## Cd₅Se₆Zn in No. 146, neutral cadmium vacancy (V_Cd) (site 3 of 3), 24-site supercell
DFT (PBE) results
mean outward NN displacement Δr around the defect: -0.094 angstrom
maximum atomic displacement in the host lattice: 0.265 angstrom

## Al₃P₂Sb in No. 9, neutral antimony-on-aluminum antisite defect (Sb_Al) (site 1 of 3), 36-site supercell
r2SCAN meta-GGA results
mean outward NN displacement Δr around the defect: 0.221 angstrom
maximum atomic displacement in the host lattice: 0.409 angstrom

## B20 CoSi, neutral silicon vacancy (V_Si), 32-site supercell
DFT (PBE) results
remark: doubtful: the result may have an error that comes from the set-up or the analysis
mean outward NN displacement Δr around the defect: -0.018 angstrom

## Mo₂S₈TaW in No. 25, neutral molybdenum vacancy (V_Mo) (site 2 of 2), 24-site supercell
PBE+D3(BJ) results
mean outward NN displacement Δr around the defect: 0.023 angstrom
maximum atomic displacement in the host lattice: 0.061 angstrom

## Sn3GeO8 in Immm, neutral Sn vacancy (site 2 of 2), 24-atom cell
r2SCAN meta-GGA results
mean outward NN displacement Δr around the defect: 0.085 angstrom
maximum atomic displacement in the host lattice: 0.368 angstrom

## TiTaAl6 in Cmmm, neutral Ti-on-Al antisite (site 3 of 3), under +1.5% of biaxial strain in the (001) plane ({110} on the underlying tetragonal axes), 32-atom cell
DFT-LDA results
mean outward NN displacement Δr around the defect: 0.004 angstrom
maximum atomic displacement in the host lattice: 0.052 angstrom

## CaRh₂ in No. 227, neutral rhodium-on-calcium antisite defect (Rh_Ca), 24-site supercell
r2SCAN meta-GGA results
mean outward NN displacement Δr around the defect: -0.107 angstrom
maximum atomic displacement in the host lattice: 0.124 angstrom

## Cd5SeTe4 in Cm, neutral Cd vacancy (site 3 of 5), 30-atom cell
r2SCAN meta-GGA results
mean outward NN displacement Δr around the defect: -0.045 angstrom
maximum atomic displacement in the host lattice: 0.297 angstrom

## IrLaSi₃ in No. 107, neutral silicon vacancy (V_Si) (5-fold site), 25-site supercell
r2SCAN meta-GGA results
mean outward NN displacement Δr around the defect: 0.201 angstrom
maximum atomic displacement in the host lattice: 0.251 angstrom

## Al₃As₂P in No. 44, neutral aluminum-on-arsenic antisite defect (Al_As), 30-site supercell
DFT (PBE) results
mean outward NN displacement Δr around the defect: 0.092 angstrom
maximum atomic displacement in the host lattice: 0.119 angstrom

## L10 TiGa in P4/mmm, neutral Ga vacancy, 32-atom cell
DFT (PBEsol) results
mean outward NN displacement Δr around the defect: -0.020 angstrom
maximum atomic displacement in the host lattice: 0.050 angstrom

## FeGa₂Hf₆ in No. 189, neutral gallium vacancy (V_Ga), 27-site supercell
DFT (PBEsol) results
mean outward NN displacement Δr around the defect: -0.030 angstrom
maximum atomic displacement in the host lattice: 0.201 angstrom